Calculated properties

With RPBE//r2SCAN+rVV10, we obtain for the reaction SiHCl(g) + H* → SiH2Cl* (insertion in a surface bond) at a surface C atom on H-covered (000-1) face of 4H-SiC (periodic surface cell, 0.98 nm²) (remark: not checked against measurements) an activation barrier (from the adsorbed state) of 1.19 eV, a transition-state energy (relative to the separated reactants) of 1.27 eV, a reverse barrier of 2.93 eV and an overall barrier (largest rise from any state to a later one) of 1.27 eV.

With rev-vdW-DF2//r2SCAN+rVV10, we obtain for the reaction MoCl5 → MoCl4* + Cl* at a full inhibitor layer of butylphosphonic acid (bound by BuPO3H2 → PC4H10O3* + ½ H2; 5.6 per nm²), less one molecule per cell, on bare TiN(100) slab (simulation cell cross-section 1.78 nm²) (remark: not checked against measurements; an unconfirmed saddle; the adsorbed precursor is ionized, so this holds only at about one per cell) an activation barrier (from the adsorbed state) of 0.88 eV.

With r2SCAN+rVV10, we obtain for the reaction N-H* + ZrCl4 → N-ZrCl3* + HCl on a-Si3N4 with 4.3 NH2/nm² and 4.3 NH/nm² (simulation cell cross-section 1.16 nm²) (remark: this method missed its lab check on barriers; an unconfirmed saddle; its edge-sharing tetrahedra may be unusually reactive; one patch of a glass that a learned potential made; the slab has a lower form) an activation barrier (from the adsorbed state) of 1.18 eV and a transition-state energy (relative to the separated reactants) of -0.90 eV.

With HSE06-D3(BJ)//r2SCAN+rVV10, we obtain for the etch step (*NH)(*O)2SiF + HF(g) → (*NH)(*O)SiF2 + *OH (HF breaking the Si-O back bond; NH in place of one of the site's O neighbours) on hydroxylated (101) face of α-cristobalite (SiO2) bearing 4.9 Q³ silanols per nm² (supercell cross-section 1.63 nm²) (remark: r2SCAN+rVV10 missed its lab check on barriers) an activation barrier (from the adsorbed state) of 1.57 eV, a transition-state energy (relative to the separated reactants) of 0.94 eV and a reverse barrier of 0.51 eV.

With rev-vdW-DF2//r2SCAN+rVV10, we obtain for the reaction SiMe3(OMe) → C4H11OSi* + H* (by C-H scission; SiMe3(OMe) = methoxytrimethylsilane) on bare Mo(110) (1.12 nm² cell) (remark: r2SCAN+rVV10 missed its lab check on barriers) an activation barrier (from the adsorbed state) of 0.41 eV and a transition-state energy (relative to the separated reactants) of -0.43 eV.

With rev-vdW-DF2//r2SCAN+rVV10, we obtain for the ligand transfer F* + Al(CH3)3 → CH3* + AlF(CH3)2, which hands CH3 to a top Sn atom (originally bonded to 6 F) on (001) facet of SnF4 (1.65 nm^2 surface supercell) (remark: r2SCAN+rVV10 missed its lab check on barriers; a higher saddle may lie on the way; a lower path may exist; its electronic state is in doubt) an activation barrier (from the adsorbed state) of 0.44 eV.

With r2SCAN+rVV10, we obtain for the reaction Cl* + H* → HCl(g) (recombinative desorption) with one atom from each of two neighbouring top atoms that aren't dimerised (GeH-Cl and SnH-H) on otherwise H-covered Ge(001)-2×1 (2.56 nm² cell) (remark: this method missed its lab check on barriers; a lower path may exist) an activation barrier of 1.63 eV and a reverse barrier (from the adsorbed products) of 1.50 eV.

Calculations on the reaction O-H* + SiCl4 → O-SiCl3* + HCl (first ligand exchange) on hydroxylated (001) surface of anatase TiO2, bearing 4.7 terminal OH groups per square nanometre (periodic surface cell, 1.28 nm²) with HSE06-D3(BJ)//r2SCAN+rVV10 (remark: r2SCAN+rVV10 missed its lab check on barriers; a lower path may exist; a more strongly bound state lies off this path; the saddle covers only part of the step) yield an activation barrier (from the adsorbed state) of 0.79 eV and an overall barrier (largest rise from any state to a later one, desorption included) of 0.79 eV.

With rev-vdW-DF2//r2SCAN+rVV10, we obtain for the reaction Hf(NMe2)4 → Hf(NMe2)3* + NMe2* (dissociative adsorption) on bare Al(111) (1.10 nm² cell) (remark: r2SCAN+rVV10 missed its lab check on barriers; a higher saddle may lie on the way; a lower path may exist; crowded by its periodic images; the saddle covers only part of the step; the saddle may be that of another motion) an activation barrier (from the adsorbed state) of 0.69 eV, a transition-state energy (relative to the separated reactants) of -1.07 eV, a reverse barrier of 0.13 eV and an overall barrier (largest rise from any state to a later one) of 0.69 eV.

Calculations on the reaction pyrrole → NC4H4* + H* (by N-H scission) on pristine Cu(111) (simulation cell cross-section 0.88 nm²) with optB88-vdW//r2SCAN+rVV10 (remark: r2SCAN+rVV10 missed its lab check on barriers) yield an activation barrier (from the adsorbed state) of 1.34 eV and a transition-state energy (relative to the separated reactants) of 0.64 eV.

Calculations on the reaction SiH2Cl2(g) → SiHCl2* + H* (dissociative adsorption; SiHCl2 goes to the Si atom and H to the Ge atom) at the two atoms of one dimer (bare Si and bare Ge) on Si0.5Ge0.5 (001) 2x1, clean, fully strained to Si, in-plane strain −2.0% (periodic surface cell, 2.36 nm²) with HSE06-D3(BJ)//r2SCAN+rVV10 (remark: r2SCAN+rVV10 missed its lab check on barriers; one random arrangement of the alloy) yield an activation barrier (from the adsorbed state) of 0.50 eV, a transition-state energy (relative to the separated reactants) of -0.12 eV, a reverse barrier of 2.04 eV and an overall barrier (largest rise from any state to a later one) of 0.50 eV.

Calculations on the etch step HBr(g) → Br (on 1 Sn) + H (on 1 O) (HBr splitting its H-Br bond, starting over Sn and O) on bare rutile SnO2(110) (1.29 nm² cell) with r2SCAN+rVV10 (remark: not checked against measurements; no saddle was found; sensitive to the slab's thickness) yield an activation barrier (from the start of the path) of 0.00 eV.